Calculated properties

Q: What does r²SCAN-L give for a SrCaNF(11-20) slab (space group R3m) (film thickness 9.0 Å) (remark: doubtful: it includes the strain energy of another functional's geometry)?
A: The surface energy is 1.09 J m⁻².

Task: estimate the DFT-PBEsol result for the point defect Zn_Ga in Mg4RhGa (space group I4/mcm) (1 out of 4) (remark: doubtful).
Answer: ΔE_sub 0.32 eV

Task: estimate the DFT-r2SCAN result for InGaAl4P6 (space group P1).
Answer: computed VBM–CBM gap 1.92 eV

Q: What does DFT-HSE06 give for the (11-20) surface of RhCu2Al3 (space group P-3m1) (8.4 Å film) (remark: doubtful)?
A: The mean density of states in a window of roughly ±0.2 eV centred on EF is 0.295 states/eV per atom.

Task: estimate the MACE-MPA-0 (machine-learned potential) result for the point defect Fe_Cu in chalcopyrite CuAlS2 (1 out of 8).
Answer: ΔE_sub 1.03 eV

Task: estimate the DFT-PBEsol result for the point defect Cr_Mn in MnIr2Co (space group P4/mmm) (1 out of 8).
Answer: ΔE_sub -0.19 eV

Task: estimate the DFT-r2SCAN result for a Sr2Au2PAs(11-20) slab (space group P-6m2) (film thickness 8.8 Å).
Answer: ionization energy 3.77 eV

Task: estimate the DFT-r2SCAN result for a Zr4CuC2N(11-20) slab (space group R-3m) (film thickness 6.6 Å).
Answer: workfunction 2.93 eV